Relaxed structures from a DFT study of the etch step (*Ge)2Ge(OH)2 + H2O(g) + NH3(g) → (*Ge)Ge(OH)3 + *GeH + NH3(g) (H2O breaking the Ge-Ge back bond, with NH3 as the proton's relay; once the site has reacted with 1 H2O) on Ge(100)-(2×1), with one H on each dimer atom

They can include metastable forms, forms that only their symmetry keeps from distorting, and reference structures, such as a clean host or a free molecule. Many lattices were held, and may come from another functional. Learned potentials proposed many of the starting structures, and made any amorphous part.

A slab (56 Ge, 26 H and 2 O atoms), relaxed in r2SCAN+rVV10 with the first 32 atoms held:
84
Lattice="11.3135 0 0 0 11.3135 0 0 0 25" pbc="T T F"
H 3.677 0.849 6.007
H 9.331 0.846 6
H 4.808 1.98 6.007
H 10.467 1.982 6
H 0.846 3.674 6
H 6.505 3.677 6.007
H 1.982 4.811 6
H 7.637 4.808 6.007
H 3.674 6.503 6
H 9.334 6.505 6.007
H 4.811 7.639 6
H 10.465 7.637 6.007
H 0.849 9.334 6.007
H 6.503 9.331 6
H 1.98 10.465 6.007
H 7.639 10.467 6
Ge 2.828 0 6.937
Ge 8.485 0 6.937
Ge 0 2.828 6.937
Ge 5.657 2.828 6.937
Ge 2.828 5.657 6.937
Ge 8.485 5.657 6.937
Ge 0 8.485 6.937
Ge 5.657 8.485 6.937
Ge 1.414 1.414 8.352
Ge 7.071 1.414 8.352
Ge 4.243 4.243 8.352
Ge 9.899 4.243 8.352
Ge 1.414 7.071 8.352
Ge 7.071 7.071 8.352
Ge 4.243 9.899 8.352
Ge 9.899 9.899 8.352
Ge 11.295 0.018 9.762
Ge 2.829 2.843 9.766
Ge 8.518 2.795 9.763
Ge 0.007 5.641 9.761
Ge 5.629 5.683 9.765
Ge 2.854 8.459 9.764
Ge 8.47 8.485 9.767
Ge 5.673 11.306 9.761
Ge 4.271 1.431 11.139
Ge 7.072 4.236 11.081
Ge 9.879 7.042 11.139
Ge 1.417 9.895 11.093
Ge 1.421 4.248 11.216
Ge 7.062 9.889 11.218
Ge 9.906 1.405 11.268
Ge 4.24 7.07 11.274
Ge 5.708 2.859 12.52
Ge 8.446 5.603 12.517
Ge 0.002 8.475 12.466
Ge 2.838 11.307 12.466
Ge 0.043 2.841 12.685
Ge 2.799 5.647 12.707
Ge 5.663 8.51 12.709
Ge 8.471 11.267 12.686
Ge 1.495 1.331 14.007
Ge 7.016 1.432 14.022
Ge 4.269 4.149 14.019
Ge 9.873 4.295 14.016
Ge 7.156 7.036 14.022
Ge 1.337 7.151 14.031
Ge 9.978 9.814 14.01
Ge 4.157 9.969 14.035
Ge 5.129 0.516 15.296
Ge 3.349 2.278 15.295
Ge 10.792 6.179 15.293
Ge 9.03 7.958 15.295
Ge 2.29 9.016 15.297
Ge 0.526 10.785 15.261
Ge 8.634 2.677 15.352
Ge 5.571 5.73 15.364
H 9.657 1.658 15.884
O 4.372 6.934 15.952
H 8.023 3.291 16.628
H 5.514 0.143 16.746
H 2.966 2.669 16.74
H 11.168 5.791 16.742
H 8.642 8.342 16.74
H 0.132 11.182 16.704
H 2.582 8.724 16.782
H 6.811 4.47 16.908
H 4.369 6.919 16.917
O 6.133 5.156 16.963

A slab (56 Ge, 26 H and 2 O atoms), relaxed in r2SCAN+rVV10 with the first 32 atoms held:
84
Lattice="11.3135 0 0 0 11.3135 0 0 0 27.5" pbc="T T F"
H 3.677 0.849 6.007
H 9.331 0.846 6
H 4.808 1.98 6.007
H 10.467 1.982 6
H 0.846 3.674 6
H 6.505 3.677 6.007
H 1.982 4.811 6
H 7.637 4.808 6.007
H 3.674 6.503 6
H 9.334 6.505 6.007
H 4.811 7.639 6
H 10.465 7.637 6.007
H 0.849 9.334 6.007
H 6.503 9.331 6
H 1.98 10.465 6.007
H 7.639 10.467 6
Ge 2.828 0 6.937
Ge 8.485 0 6.937
Ge 0 2.828 6.937
Ge 5.657 2.828 6.937
Ge 2.828 5.657 6.937
Ge 8.485 5.657 6.937
Ge 0 8.485 6.937
Ge 5.657 8.485 6.937
Ge 1.414 1.414 8.352
Ge 7.071 1.414 8.352
Ge 4.243 4.243 8.352
Ge 9.899 4.243 8.352
Ge 1.414 7.071 8.352
Ge 7.071 7.071 8.352
Ge 4.243 9.899 8.352
Ge 9.899 9.899 8.352
Ge 11.291 0.023 9.762
Ge 2.827 2.845 9.765
Ge 8.513 2.801 9.763
Ge 0.005 5.643 9.757
Ge 5.628 5.686 9.763
Ge 2.849 8.465 9.766
Ge 8.468 8.487 9.766
Ge 5.671 11.308 9.758
Ge 4.27 1.434 11.134
Ge 7.07 4.245 11.083
Ge 9.88 7.044 11.134
Ge 1.413 9.903 11.095
Ge 1.418 4.253 11.213
Ge 7.062 9.896 11.215
Ge 9.902 1.412 11.266
Ge 4.24 7.075 11.27
Ge 2.834 0.004 12.465
Ge 5.699 2.869 12.515
Ge 8.446 5.615 12.516
Ge 11.311 8.481 12.462
Ge 0.036 2.849 12.682
Ge 2.795 5.655 12.701
Ge 5.66 8.52 12.702
Ge 8.467 11.277 12.684
Ge 1.489 1.343 14.007
Ge 7.007 1.443 14.016
Ge 4.26 4.157 14.013
Ge 9.871 4.307 14.016
Ge 7.156 7.053 14.013
Ge 1.335 7.161 14.029
Ge 9.974 9.823 14.005
Ge 4.155 9.98 14.03
Ge 5.123 0.526 15.294
Ge 3.344 2.287 15.296
Ge 8.626 2.688 15.349
Ge 5.565 5.748 15.34
Ge 10.788 6.192 15.293
Ge 9.027 7.969 15.295
Ge 2.288 9.028 15.292
Ge 0.521 10.793 15.258
H 9.65 1.662 15.885
O 4.358 6.95 15.921
H 8.01 3.305 16.631
H 5.508 0.155 16.745
H 2.967 2.679 16.742
H 11.16 5.806 16.743
H 8.637 8.35 16.74
H 0.125 11.186 16.701
H 2.578 8.737 16.778
H 6.807 4.502 16.898
O 6.127 5.187 16.944
H 4.371 6.95 16.887

A slab (56 Ge, 31 H, 1 N and 3 O atoms), relaxed in r2SCAN+rVV10 with the first 32 atoms held:
91
Lattice="11.3135 0 0 0 11.3135 0 0 0 27.5" pbc="T T F"
H 3.677 0.849 6.007
H 9.331 0.846 6
H 4.808 1.98 6.007
H 10.467 1.982 6
H 0.846 3.674 6
H 6.505 3.677 6.007
H 1.982 4.811 6
H 7.637 4.808 6.007
H 3.674 6.503 6
H 9.334 6.505 6.007
H 4.811 7.639 6
H 10.465 7.637 6.007
H 0.849 9.334 6.007
H 6.503 9.331 6
H 1.98 10.465 6.007
H 7.639 10.467 6
Ge 2.828 0 6.937
Ge 8.485 0 6.937
Ge 0 2.828 6.937
Ge 5.657 2.828 6.937
Ge 2.828 5.657 6.937
Ge 8.485 5.657 6.937
Ge 0 8.485 6.937
Ge 5.657 8.485 6.937
Ge 1.414 1.414 8.352
Ge 7.071 1.414 8.352
Ge 4.243 4.243 8.352
Ge 9.899 4.243 8.352
Ge 1.414 7.071 8.352
Ge 7.071 7.071 8.352
Ge 4.243 9.899 8.352
Ge 9.899 9.899 8.352
Ge 5.667 0.003 9.755
Ge 11.293 0.02 9.757
Ge 2.822 2.846 9.764
Ge 8.507 2.81 9.762
Ge 11.311 5.643 9.784
Ge 5.633 5.686 9.765
Ge 2.864 8.449 9.757
Ge 8.47 8.485 9.768
Ge 4.268 1.44 11.13
Ge 7.039 4.218 11.095
Ge 1.422 9.886 11.065
Ge 1.443 4.266 11.232
Ge 9.841 7.035 11.176
Ge 7.074 9.912 11.202
Ge 9.902 1.418 11.25
Ge 4.232 7.055 11.277
Ge 0.025 8.471 12.445
Ge 2.827 11.309 12.434
Ge 5.642 2.888 12.543
Ge 8.393 5.57 12.576
Ge 0.036 2.848 12.664
Ge 5.645 8.553 12.67
Ge 8.479 11.292 12.677
Ge 2.893 5.574 12.755
Ge 1.505 1.354 13.97
Ge 7.007 1.453 13.989
Ge 9.883 4.292 14.033
Ge 1.384 7.138 13.988
Ge 7.167 7.164 14.023
Ge 10.047 9.874 13.966
Ge 4.16 10 14.016
Ge 4.535 4.336 14.182
Ge 3.371 2.366 15.152
Ge 9.119 8.038 15.236
Ge 5.111 0.559 15.264
Ge 10.821 6.207 15.258
Ge 2.295 9.03 15.27
Ge 0.562 10.827 15.253
Ge 8.554 2.747 15.363
H 3.875 5.955 15.973
H 9.506 1.77 16.094
Ge 5.958 6.923 16.135
H 7.825 3.513 16.497
H 2.94 2.598 16.644
H 5.135 3.843 16.589
H 5.47 0.219 16.738
H 11.158 5.847 16.73
O 4.352 6.363 16.713
H 8.736 8.384 16.696
O 5.931 8.613 16.723
H 2.658 8.688 16.736
H 0.156 11.186 16.703
H 7.856 5.982 17.244
H 5.083 8.773 17.158
O 6.907 6.001 17.42
N 5.402 3.868 17.594
H 6.133 4.652 17.663
H 5.749 2.955 17.877
H 4.568 4.129 18.114

A slab (56 Ge, 31 H, 1 N and 3 O atoms), relaxed in r2SCAN+rVV10 with the first 32 atoms held:
91
Lattice="11.3135 0 0 0 11.3135 0 0 0 27.5" pbc="T T F"
H 3.677 0.849 6.007
H 9.331 0.846 6
H 4.808 1.98 6.007
H 10.467 1.982 6
H 0.846 3.674 6
H 6.505 3.677 6.007
H 1.982 4.811 6
H 7.637 4.808 6.007
H 3.674 6.503 6
H 9.334 6.505 6.007
H 4.811 7.639 6
H 10.465 7.637 6.007
H 0.849 9.334 6.007
H 6.503 9.331 6
H 1.98 10.465 6.007
H 7.639 10.467 6
Ge 2.828 0 6.937
Ge 8.485 0 6.937
Ge 0 2.828 6.937
Ge 5.657 2.828 6.937
Ge 2.828 5.657 6.937
Ge 8.485 5.657 6.937
Ge 0 8.485 6.937
Ge 5.657 8.485 6.937
Ge 1.414 1.414 8.352
Ge 7.071 1.414 8.352
Ge 4.243 4.243 8.352
Ge 9.899 4.243 8.352
Ge 1.414 7.071 8.352
Ge 7.071 7.071 8.352
Ge 4.243 9.899 8.352
Ge 9.899 9.899 8.352
Ge 5.677 11.296 9.744
Ge 11.291 0.023 9.76
Ge 2.816 2.85 9.763
Ge 8.513 2.81 9.763
Ge 11.304 5.648 9.785
Ge 5.633 5.686 9.764
Ge 2.86 8.459 9.755
Ge 8.47 8.485 9.772
Ge 4.251 1.399 11.09
Ge 7.057 4.236 11.092
Ge 1.416 9.888 11.072
Ge 1.428 4.266 11.237
Ge 9.836 7.035 11.184
Ge 7.08 9.913 11.215
Ge 9.906 1.423 11.26
Ge 4.259 7.09 11.269
Ge 2.829 11.299 12.444
Ge 5.68 2.802 12.452
Ge 0.019 8.473 12.452
Ge 8.39 5.586 12.598
Ge 0.026 2.855 12.691
Ge 2.837 5.67 12.712
Ge 5.669 8.554 12.701
Ge 8.484 11.299 12.691
Ge 4.296 4.121 13.939
Ge 1.513 1.356 13.977
Ge 7.011 1.459 14.008
Ge 1.363 7.161 14.029
Ge 10.046 9.876 13.975
Ge 4.165 9.999 14.029
Ge 9.862 4.29 14.059
Ge 7.147 7.139 14.077
H 5.378 4.854 14.741
Ge 9.113 8.035 15.237
Ge 5.127 0.544 15.286
Ge 3.356 2.31 15.253
Ge 10.811 6.2 15.281
Ge 2.304 9.037 15.291
Ge 0.564 10.829 15.259
Ge 8.421 2.867 15.412
Ge 5.93 6.9 16.191
H 9.279 1.955 16.317
H 7.549 3.747 16.333
O 4.323 6.267 16.535
O 5.77 8.661 16.512
H 5.491 0.203 16.749
H 2.922 2.696 16.684
H 11.166 5.851 16.747
H 8.754 8.41 16.698
H 0.149 11.217 16.698
H 2.655 8.686 16.754
H 4.422 5.409 17.038
H 5.036 8.799 17.124
O 6.937 6.176 17.498
H 7.803 6.6 17.535
H 5.174 3.145 17.772
N 4.997 4.084 18.115
H 5.895 4.513 18.327
H 4.478 3.992 18.981

A slab (56 Ge, 31 H, 1 N and 3 O atoms), relaxed in r2SCAN+rVV10 with the first 32 atoms held:
91
Lattice="11.3135 0 0 0 11.3135 0 0 0 27.5" pbc="T T F"
H 3.677 0.849 6.007
H 9.331 0.846 6
H 4.808 1.98 6.007
H 10.467 1.982 6
H 0.846 3.674 6
H 6.505 3.677 6.007
H 1.982 4.811 6
H 7.637 4.808 6.007
H 3.674 6.503 6
H 9.334 6.505 6.007
H 4.811 7.639 6
H 10.465 7.637 6.007
H 0.849 9.334 6.007
H 6.503 9.331 6
H 1.98 10.465 6.007
H 7.639 10.467 6
Ge 2.828 0 6.937
Ge 8.485 0 6.937
Ge 0 2.828 6.937
Ge 5.657 2.828 6.937
Ge 2.828 5.657 6.937
Ge 8.485 5.657 6.937
Ge 0 8.485 6.937
Ge 5.657 8.485 6.937
Ge 1.414 1.414 8.352
Ge 7.071 1.414 8.352
Ge 4.243 4.243 8.352
Ge 9.899 4.243 8.352
Ge 1.414 7.071 8.352
Ge 7.071 7.071 8.352
Ge 4.243 9.899 8.352
Ge 9.899 9.899 8.352
Ge 11.29 0.024 9.763
Ge 2.828 2.843 9.766
Ge 8.511 2.804 9.766
Ge 0 5.642 9.758
Ge 5.629 5.685 9.764
Ge 2.853 8.463 9.762
Ge 8.468 8.486 9.768
Ge 5.673 11.304 9.758
Ge 4.273 1.429 11.133
Ge 7.068 4.247 11.09
Ge 9.87 7.037 11.141
Ge 1.416 9.9 11.088
Ge 1.409 4.247 11.208
Ge 7.063 9.895 11.219
Ge 9.899 1.413 11.268
Ge 4.242 7.076 11.269
Ge 2.831 0.003 12.464
Ge 5.704 2.858 12.514
Ge 8.436 5.614 12.54
Ge 11.312 8.479 12.452
Ge 0.028 2.853 12.687
Ge 2.786 5.653 12.681
Ge 5.66 8.519 12.71
Ge 8.455 11.288 12.689
Ge 1.487 1.343 14.005
Ge 7.025 1.468 14.045
Ge 4.242 4.153 13.974
Ge 9.853 4.289 14.038
Ge 7.137 7.052 14.044
Ge 1.336 7.159 14.019
Ge 9.977 9.828 13.986
Ge 4.161 9.989 14.032
Ge 5.125 0.545 15.292
Ge 3.342 2.298 15.286
Ge 5.59 5.649 15.32
Ge 10.79 6.184 15.284
Ge 9.041 7.975 15.279
Ge 2.29 9.028 15.283
Ge 0.521 10.789 15.253
Ge 8.682 2.64 15.401
H 9.763 1.561 15.666
O 4.473 6.9 16.045
H 2.967 2.7 16.731
O 6.192 4.68 16.67
H 11.16 5.827 16.747
H 3.869 6.466 16.662
H 8.706 8.396 16.729
H 0.134 11.163 16.704
H 5.483 0.177 16.753
H 8.188 3.148 16.758
H 2.593 8.711 16.765
H 6.735 5.226 17.296
H 5.448 8.254 17.264
H 6.508 9.447 17.653
N 6.075 8.595 17.995
H 8.48 6.445 18.223
H 7.098 7.184 18.271
O 7.54 6.291 18.353
H 5.497 8.86 18.786

A slab (56 Ge, 31 H, 1 N and 3 O atoms), relaxed in r2SCAN+rVV10 with the first 32 atoms held:
91
Lattice="11.3135 0 0 0 11.3135 0 0 0 27.5" pbc="T T F"
H 3.677 0.849 6.007
H 9.331 0.846 6
H 4.808 1.98 6.007
H 10.467 1.982 6
H 0.846 3.674 6
H 6.505 3.677 6.007
H 1.982 4.811 6
H 7.637 4.808 6.007
H 3.674 6.503 6
H 9.334 6.505 6.007
H 4.811 7.639 6
H 10.465 7.637 6.007
H 0.849 9.334 6.007
H 6.503 9.331 6
H 1.98 10.465 6.007
H 7.639 10.467 6
Ge 2.828 0 6.937
Ge 8.485 0 6.937
Ge 0 2.828 6.937
Ge 5.657 2.828 6.937
Ge 2.828 5.657 6.937
Ge 8.485 5.657 6.937
Ge 0 8.485 6.937
Ge 5.657 8.485 6.937
Ge 1.414 1.414 8.352
Ge 7.071 1.414 8.352
Ge 4.243 4.243 8.352
Ge 9.899 4.243 8.352
Ge 1.414 7.071 8.352
Ge 7.071 7.071 8.352
Ge 4.243 9.899 8.352
Ge 9.899 9.899 8.352
Ge 11.292 0.021 9.763
Ge 2.827 2.844 9.766
Ge 8.513 2.8 9.763
Ge 0.006 5.642 9.758
Ge 5.626 5.687 9.764
Ge 2.848 8.465 9.767
Ge 8.469 8.487 9.766
Ge 5.672 11.307 9.758
Ge 4.27 1.432 11.134
Ge 7.07 4.244 11.08
Ge 9.882 7.045 11.133
Ge 1.413 9.901 11.098
Ge 1.42 4.253 11.214
Ge 7.061 9.894 11.215
Ge 9.903 1.411 11.267
Ge 4.24 7.076 11.273
Ge 2.836 0.001 12.467
Ge 5.701 2.866 12.513
Ge 8.447 5.615 12.511
Ge 11.31 8.479 12.468
Ge 0.039 2.848 12.683
Ge 2.795 5.655 12.704
Ge 5.661 8.52 12.705
Ge 8.467 11.276 12.684
Ge 1.489 1.339 14.008
Ge 7.008 1.441 14.016
Ge 4.264 4.156 14.01
Ge 9.869 4.304 14.013
Ge 7.159 7.051 14.01
Ge 1.338 7.161 14.035
Ge 9.976 9.826 14.01
Ge 4.155 9.977 14.035
Ge 5.127 0.522 15.297
Ge 3.35 2.284 15.29
Ge 5.551 5.762 15.328
Ge 10.781 6.191 15.287
Ge 9.023 7.972 15.293
Ge 2.294 9.022 15.303
Ge 0.526 10.789 15.263
Ge 8.625 2.688 15.35
H 9.652 1.665 15.889
O 4.311 6.924 15.867
H 8.009 3.305 16.632
H 5.508 0.158 16.75
H 2.971 2.676 16.739
H 11.139 5.798 16.741
H 8.636 8.341 16.743
H 0.127 11.189 16.703
H 4.542 7.234 16.789
H 2.586 8.727 16.788
H 6.866 4.551 16.858
O 6.156 5.203 16.934
H 2.68 5.865 17.242
N 2.57 5.772 18.25
H 5.583 6.656 18.394
H 2.598 4.781 18.463
H 1.639 6.102 18.481
O 4.886 7.325 18.452
H 4.072 6.794 18.633

A slab (56 Ge, 31 H, 1 N and 3 O atoms), relaxed in r2SCAN+rVV10 with the first 32 atoms held:
91
Lattice="11.3135 0 0 0 11.3135 0 0 0 27.5" pbc="T T F"
H 3.677 0.849 6.007
H 9.331 0.846 6
H 4.808 1.98 6.007
H 10.467 1.982 6
H 0.846 3.674 6
H 6.505 3.677 6.007
H 1.982 4.811 6
H 7.637 4.808 6.007
H 3.674 6.503 6
H 9.334 6.505 6.007
H 4.811 7.639 6
H 10.465 7.637 6.007
H 0.849 9.334 6.007
H 6.503 9.331 6
H 1.98 10.465 6.007
H 7.639 10.467 6
Ge 2.828 0 6.937
Ge 8.485 0 6.937
Ge 0 2.828 6.937
Ge 5.657 2.828 6.937
Ge 2.828 5.657 6.937
Ge 8.485 5.657 6.937
Ge 0 8.485 6.937
Ge 5.657 8.485 6.937
Ge 1.414 1.414 8.352
Ge 7.071 1.414 8.352
Ge 4.243 4.243 8.352
Ge 9.899 4.243 8.352
Ge 1.414 7.071 8.352
Ge 7.071 7.071 8.352
Ge 4.243 9.899 8.352
Ge 9.899 9.899 8.352
Ge 11.294 0.021 9.762
Ge 2.825 2.845 9.765
Ge 8.511 2.803 9.765
Ge 0.006 5.642 9.758
Ge 5.627 5.688 9.764
Ge 2.851 8.463 9.767
Ge 8.467 8.488 9.764
Ge 5.672 11.307 9.758
Ge 4.268 1.433 11.132
Ge 7.07 4.248 11.083
Ge 9.877 7.045 11.13
Ge 1.414 9.9 11.096
Ge 1.423 4.256 11.215
Ge 7.062 9.894 11.215
Ge 9.903 1.411 11.264
Ge 4.243 7.076 11.275
Ge 2.836 0.002 12.466
Ge 5.697 2.869 12.511
Ge 8.443 5.621 12.517
Ge 11.307 8.48 12.46
Ge 0.035 2.851 12.681
Ge 2.802 5.651 12.708
Ge 5.666 8.517 12.706
Ge 8.469 11.276 12.681
Ge 1.488 1.343 14.002
Ge 7.01 1.445 14.004
Ge 4.267 4.149 14.022
Ge 9.87 4.309 14.013
Ge 7.151 7.047 14.021
Ge 1.33 7.154 14.019
Ge 9.97 9.819 14.006
Ge 4.157 9.973 14.032
Ge 0.522 10.792 15.249
Ge 5.133 0.522 15.284
Ge 3.349 2.276 15.294
Ge 8.605 2.707 15.348
Ge 5.534 5.766 15.343
Ge 10.788 6.193 15.289
Ge 9.023 7.966 15.295
Ge 2.28 9.016 15.278
O 4.235 6.895 15.794
H 9.62 1.693 15.925
H 4.635 7.552 16.418
H 7.949 3.34 16.6
H 5.54 0.168 16.734
H 2.973 2.658 16.747
H 11.166 5.806 16.74
H 8.654 8.345 16.746
H 0.136 11.187 16.699
H 2.564 8.71 16.765
H 6.915 4.742 16.933
O 6.151 5.331 16.98
O 5.64 8.506 17.427
H 6.016 7.812 17.98
H 5.11 9.097 18.021
H 3.402 10.6 18.067
N 4.003 10.292 18.826
H 4.462 11.121 19.188
H 3.392 9.941 19.556

A slab (56 Ge, 31 H, 1 N and 3 O atoms), relaxed in r2SCAN+rVV10 with the first 32 atoms held:
91
Lattice="11.3135 0 0 0 11.3135 0 0 0 27.5" pbc="T T F"
H 3.677 0.849 6.007
H 9.331 0.846 6
H 4.808 1.98 6.007
H 10.467 1.982 6
H 0.846 3.674 6
H 6.505 3.677 6.007
H 1.982 4.811 6
H 7.637 4.808 6.007
H 3.674 6.503 6
H 9.334 6.505 6.007
H 4.811 7.639 6
H 10.465 7.637 6.007
H 0.849 9.334 6.007
H 6.503 9.331 6
H 1.98 10.465 6.007
H 7.639 10.467 6
Ge 2.828 0 6.937
Ge 8.485 0 6.937
Ge 0 2.828 6.937
Ge 5.657 2.828 6.937
Ge 2.828 5.657 6.937
Ge 8.485 5.657 6.937
Ge 0 8.485 6.937
Ge 5.657 8.485 6.937
Ge 1.414 1.414 8.352
Ge 7.071 1.414 8.352
Ge 4.243 4.243 8.352
Ge 9.899 4.243 8.352
Ge 1.414 7.071 8.352
Ge 7.071 7.071 8.352
Ge 4.243 9.899 8.352
Ge 9.899 9.899 8.352
Ge 11.29 0.022 9.763
Ge 2.829 2.844 9.766
Ge 8.511 2.8 9.765
Ge 0.005 5.643 9.757
Ge 5.628 5.684 9.763
Ge 2.851 8.461 9.763
Ge 8.469 8.486 9.767
Ge 5.671 11.312 9.758
Ge 4.274 1.437 11.14
Ge 7.065 4.241 11.085
Ge 9.88 7.041 11.137
Ge 1.414 9.897 11.091
Ge 1.417 4.251 11.211
Ge 7.064 9.901 11.21
Ge 9.9 1.411 11.269
Ge 4.24 7.073 11.271
Ge 5.7 2.871 12.533
Ge 8.446 5.606 12.516
Ge 11.311 8.479 12.465
Ge 2.836 11.312 12.459
Ge 0.033 2.852 12.681
Ge 2.79 5.651 12.7
Ge 5.659 8.529 12.693
Ge 8.456 11.284 12.689
Ge 1.483 1.332 13.992
Ge 7.019 1.458 14.042
Ge 4.246 4.161 14.021
Ge 9.856 4.289 14.026
Ge 7.151 7.058 13.99
Ge 1.341 7.161 14.031
Ge 9.973 9.829 14.003
Ge 4.155 9.977 14.029
Ge 5.127 0.522 15.293
Ge 3.337 2.273 15.282
Ge 5.566 5.758 15.296
Ge 10.781 6.186 15.275
Ge 9.02 7.967 15.28
Ge 2.302 9.02 15.301
Ge 0.53 10.782 15.257
Ge 8.684 2.634 15.384
H 9.766 1.568 15.684
O 4.522 7.026 15.983
H 3.827 6.618 16.56
H 2.923 2.655 16.723
H 8.179 3.148 16.738
O 6.307 4.87 16.697
H 11.135 5.808 16.741
H 8.627 8.331 16.733
H 0.137 11.181 16.7
H 5.491 0.156 16.752
H 2.602 8.715 16.779
H 6.994 5.411 17.105
H 1.88 5.46 17.269
O 2.723 5.807 17.579
H 3.189 5.066 18.061
H 5.117 4.079 18.159
H 4.108 2.962 18.823
N 4.331 3.951 18.799
H 4.645 4.212 19.728

A slab (56 Ge, 28 H and 3 O atoms), relaxed in r2SCAN+rVV10 with the first 32 atoms held:
87
Lattice="11.3135 0 0 0 11.3135 0 0 0 27.5" pbc="T T F"
H 3.677 0.849 6.007
H 9.331 0.846 6
H 4.808 1.98 6.007
H 10.467 1.982 6
H 0.846 3.674 6
H 6.505 3.677 6.007
H 1.982 4.811 6
H 7.637 4.808 6.007
H 3.674 6.503 6
H 9.334 6.505 6.007
H 4.811 7.639 6
H 10.465 7.637 6.007
H 0.849 9.334 6.007
H 6.503 9.331 6
H 1.98 10.465 6.007
H 7.639 10.467 6
Ge 2.828 0 6.937
Ge 8.485 0 6.937
Ge 0 2.828 6.937
Ge 5.657 2.828 6.937
Ge 2.828 5.657 6.937
Ge 8.485 5.657 6.937
Ge 0 8.485 6.937
Ge 5.657 8.485 6.937
Ge 1.414 1.414 8.352
Ge 7.071 1.414 8.352
Ge 4.243 4.243 8.352
Ge 9.899 4.243 8.352
Ge 1.414 7.071 8.352
Ge 7.071 7.071 8.352
Ge 4.243 9.899 8.352
Ge 9.899 9.899 8.352
Ge 0.017 5.637 9.742
Ge 5.668 0.006 9.784
Ge 11.288 0.023 9.761
Ge 2.831 2.844 9.768
Ge 8.504 2.797 9.765
Ge 5.629 5.681 9.764
Ge 2.851 8.457 9.761
Ge 8.465 8.497 9.763
Ge 7.081 4.258 11.09
Ge 9.914 7.061 11.092
Ge 1.418 9.901 11.081
Ge 4.282 1.477 11.178
Ge 1.401 4.234 11.206
Ge 7.05 9.882 11.238
Ge 9.888 1.404 11.267
Ge 4.232 7.061 11.268
Ge 8.514 5.631 12.455
Ge 11.311 8.491 12.455
Ge 2.84 11.305 12.45
Ge 5.732 2.922 12.593
Ge 0.017 2.835 12.682
Ge 2.756 5.654 12.684
Ge 5.649 8.478 12.723
Ge 8.449 11.284 12.703
Ge 7.202 7.014 13.95
Ge 1.442 1.284 13.975
Ge 4.16 4.163 14.049
Ge 9.861 4.298 14.004
Ge 1.312 7.151 14.022
Ge 9.938 9.794 14.008
Ge 4.154 9.968 14.025
Ge 7.026 1.463 14.069
H 6.493 5.903 14.742
Ge 5.112 0.519 15.291
Ge 3.278 2.218 15.252
Ge 10.784 6.172 15.289
Ge 9.008 7.929 15.288
Ge 2.258 9.031 15.265
Ge 0.473 10.77 15.259
Ge 8.54 2.815 15.415
H 9.54 1.853 16.099
Ge 4.53 5.473 16.07
O 4.974 7.204 16.154
H 7.785 3.594 16.501
H 4.268 7.657 16.637
H 2.897 2.602 16.707
H 11.16 5.792 16.738
H 8.601 8.316 16.726
H 2.595 8.693 16.742
H 0.12 11.175 16.709
H 5.448 0.154 16.755
O 2.906 5.631 16.83
H 2.535 4.771 17.061
O 5.596 4.565 17.176
H 5.83 5.105 17.941

A slab (56 Ge, 28 H and 3 O atoms), relaxed in r2SCAN+rVV10 with the first 32 atoms held:
87
Lattice="11.3135 0 0 0 11.3135 0 0 0 27.5" pbc="T T F"
H 3.677 0.849 6.007
H 9.331 0.846 6
H 4.808 1.98 6.007
H 10.467 1.982 6
H 0.846 3.674 6
H 6.505 3.677 6.007
H 1.982 4.811 6
H 7.637 4.808 6.007
H 3.674 6.503 6
H 9.334 6.505 6.007
H 4.811 7.639 6
H 10.465 7.637 6.007
H 0.849 9.334 6.007
H 6.503 9.331 6
H 1.98 10.465 6.007
H 7.639 10.467 6
Ge 2.828 0 6.937
Ge 8.485 0 6.937
Ge 0 2.828 6.937
Ge 5.657 2.828 6.937
Ge 2.828 5.657 6.937
Ge 8.485 5.657 6.937
Ge 0 8.485 6.937
Ge 5.657 8.485 6.937
Ge 1.414 1.414 8.352
Ge 7.071 1.414 8.352
Ge 4.243 4.243 8.352
Ge 9.899 4.243 8.352
Ge 1.414 7.071 8.352
Ge 7.071 7.071 8.352
Ge 4.243 9.899 8.352
Ge 9.899 9.899 8.352
Ge 0.018 5.636 9.743
Ge 5.666 0.009 9.783
Ge 11.289 0.023 9.761
Ge 2.831 2.842 9.772
Ge 8.506 2.797 9.763
Ge 5.629 5.682 9.764
Ge 2.852 8.457 9.76
Ge 8.464 8.497 9.763
Ge 7.078 4.253 11.087
Ge 9.916 7.063 11.09
Ge 1.424 9.903 11.081
Ge 4.282 1.476 11.184
Ge 1.403 4.233 11.211
Ge 7.05 9.886 11.235
Ge 9.893 1.406 11.265
Ge 4.228 7.059 11.269
Ge 8.529 5.611 12.447
Ge 0.002 8.493 12.452
Ge 2.846 11.299 12.461
Ge 5.73 2.925 12.599
Ge 0.027 2.825 12.688
Ge 2.759 5.651 12.693
Ge 5.645 8.483 12.715
Ge 8.451 11.29 12.697
Ge 7.222 7.019 13.912
Ge 1.458 1.285 13.987
Ge 9.868 4.287 14.012
Ge 1.314 7.157 14.02
Ge 9.951 9.81 13.998
Ge 4.159 9.964 14.042
Ge 7.027 1.462 14.067
Ge 4.163 4.164 14.066
H 6.493 5.943 14.745
Ge 5.113 0.524 15.295
Ge 3.282 2.226 15.28
Ge 10.787 6.172 15.286
Ge 9.022 7.939 15.266
Ge 2.271 9.022 15.287
Ge 0.486 10.766 15.26
Ge 8.517 2.83 15.423
Ge 4.491 5.453 16.116
H 9.494 1.892 16.166
O 4.853 7.202 16.297
H 5.802 7.353 16.384
H 7.729 3.642 16.462
H 2.908 2.599 16.728
H 11.151 5.813 16.743
H 8.579 8.318 16.7
H 0.109 11.172 16.704
H 5.471 0.152 16.753
O 2.828 5.472 16.781
H 2.577 8.675 16.762
H 2.63 6.368 17.085
O 5.53 4.548 17.253
H 5.167 4.607 18.145
